gas-phase reaction ZnH(NEtMe) → ZnH2 + MeN=CHMe | transition-state theory on ωB97M(2)//PBE0-D3(BJ) (remark: not checked against measurements) | log10 of the high-pressure rate constant in s⁻¹ (200 °C) -5.3 | log10 of the high-pressure rate constant in s⁻¹ (300 °C) -2.0 | log10 of the high-pressure rate constant in s⁻¹ (400 °C) 0.4
gas-phase reaction Y(tBu)3 → YH(tBu)2 + Me2C=CH2 | transition-state theory on ωB97M(2)//PBE0-D3(BJ) (remark: not checked against measurements; the saddle lies below the separated products) | log10 of the high-pressure rate constant in s⁻¹ (200 °C) 6.5 | log10 of the high-pressure rate constant in s⁻¹ (300 °C) 7.7 | log10 of the high-pressure rate constant in s⁻¹ (400 °C) 8.5
gas-phase reaction Mo(OEt)5 → Mo(OH)(OEt)4 + C2H4 | transition-state theory on ωB97M-V//PBE0-D3(BJ) (remark: not checked against measurements) | log10 of the high-pressure rate constant in s⁻¹ (200 °C) -12.7 | log10 of the high-pressure rate constant in s⁻¹ (300 °C) -8.1 | log10 of the high-pressure rate constant in s⁻¹ (400 °C) -4.9
gas-phase reaction La(iPr)3 → LaH(iPr)2 + propene | transition-state theory on r2SCAN-D4//PBE0-D3(BJ) (remark: not checked against measurements; the saddle lies below the separated products) | log10 of the high-pressure rate constant in s⁻¹ (200 °C) 5.8 | log10 of the high-pressure rate constant in s⁻¹ (300 °C) 7.2 | log10 of the high-pressure rate constant in s⁻¹ (400 °C) 8.1
the gas-phase reaction TaCl4(NiPr2) → TaCl4(NHiPr) + propene | transition-state theory on CCSD(T)//PBE0-D3(BJ) (remark: not checked against measurements) | log10 of the high-pressure rate constant in s⁻¹ (200 °C) -7.9 | log10 of the high-pressure rate constant in s⁻¹ (300 °C) -4.1 | log10 of the high-pressure rate constant in s⁻¹ (400 °C) -1.3
gas-phase reaction Mo(O)HBr2 → MoOBr + HBr | transition-state theory on CCSD(T)//PBE0-D3(BJ) (remark: not checked against measurements; the saddle lies below the separated products; a large T1 diagnostic; the products need a change of spin) | log10 of the high-pressure rate constant in s⁻¹ (200 °C) -11.3 | log10 of the high-pressure rate constant in s⁻¹ (300 °C) -6.9 | log10 of the high-pressure rate constant in s⁻¹ (400 °C) -3.8
the gas-phase reaction SiH3I → SiH2 + HI | transition-state theory on CCSD(T)//PBE0-D3(BJ) (remark: not checked against measurements; the saddle lies below the separated products) | log10 of the high-pressure rate constant in s⁻¹ (200 °C) -16.6 | log10 of the high-pressure rate constant in s⁻¹ (300 °C) -11.1 | log10 of the high-pressure rate constant in s⁻¹ (400 °C) -7.2
gas-phase reaction SnMe3(OEt) → SnHMe3 + MeCHO | transition-state theory on PBE0-D3(BJ) (remark: not checked against measurements) | log10 of the high-pressure rate constant in s⁻¹ (200 °C) -8.7 | log10 of the high-pressure rate constant in s⁻¹ (300 °C) -4.8 | log10 of the high-pressure rate constant in s⁻¹ (400 °C) -2.1
the gas-phase reaction Hf(OMe)3(OEt) → HfH(OMe)3 + MeCHO | transition-state theory on PBE0-D3(BJ)//ωB97M-V (remark: not checked against measurements; the saddle lies below the separated products) | log10 of the high-pressure rate constant in s⁻¹ (200 °C) -9.7 | log10 of the high-pressure rate constant in s⁻¹ (300 °C) -5.6 | log10 of the high-pressure rate constant in s⁻¹ (400 °C) -2.7
gas-phase reaction Ti(nPr)4 → TiH(nPr)3 + propene | transition-state theory on r2SCAN-D4//ωB97M-V (remark: not checked against measurements; the saddle lies below the separated products) | log10 of the high-pressure rate constant in s⁻¹ (200 °C) -0.7 | log10 of the high-pressure rate constant in s⁻¹ (300 °C) 1.6 | log10 of the high-pressure rate constant in s⁻¹ (400 °C) 3.2
gas-phase reaction GeMe3(iBu) → GeHMe3 + Me2C=CH2 | transition-state theory on PBE0-D3(BJ) (remark: not checked against measurements) | log10 of the high-pressure rate constant in s⁻¹ (200 °C) -25.5 | log10 of the high-pressure rate constant in s⁻¹ (300 °C) -18.8 | log10 of the high-pressure rate constant in s⁻¹ (400 °C) -14.0
gas-phase reaction Sc(tBu)3 → ScH(tBu)2 + Me2C=CH2 | transition-state theory on ωB97M(2)//PBE0-D3(BJ) (remark: not checked against measurements; the saddle lies below the separated products) | log10 of the high-pressure rate constant in s⁻¹ (200 °C) 5.0 | log10 of the high-pressure rate constant in s⁻¹ (300 °C) 6.5 | log10 of the high-pressure rate constant in s⁻¹ (400 °C) 7.5
gas-phase reaction GaCl2(NMe2) → GaHCl2 + MeN=CH2 | transition-state theory on r2SCAN-D4//PBE0-D3(BJ) (remark: not checked against measurements) | log10 of the high-pressure rate constant in s⁻¹ (200 °C) -5.7 | log10 of the high-pressure rate constant in s⁻¹ (300 °C) -2.4 | log10 of the high-pressure rate constant in s⁻¹ (400 °C) 0.0
gas-phase reaction B(nBu)Cl2 → BHCl2 + C4H8, C4H8: 1-butene | transition-state theory on ωB97M-V//PBE0-D3(BJ) (remark: not checked against measurements) | log10 of the high-pressure rate constant in s⁻¹ (200 °C) -4.3 | log10 of the high-pressure rate constant in s⁻¹ (300 °C) -1.3 | log10 of the high-pressure rate constant in s⁻¹ (400 °C) 0.8
gas-phase reaction AlH2(NEtMe) → AlH3 + MeN=CHMe | transition-state theory on PBE0-D3(BJ) (remark: not checked against measurements; the saddle lies below the separated products) | log10 of the high-pressure rate constant in s⁻¹ (200 °C) -2.3 | log10 of the high-pressure rate constant in s⁻¹ (300 °C) 0.4 | log10 of the high-pressure rate constant in s⁻¹ (400 °C) 2.3
gas-phase reaction Si(nPr)F3 → SiHF3 + propene | transition-state theory on CCSD(T)//PBE0-D3(BJ) (remark: not checked against measurements) | log10 of the high-pressure rate constant in s⁻¹ (200 °C) -24.7 | log10 of the high-pressure rate constant in s⁻¹ (300 °C) -18.0 | log10 of the high-pressure rate constant in s⁻¹ (400 °C) -13.4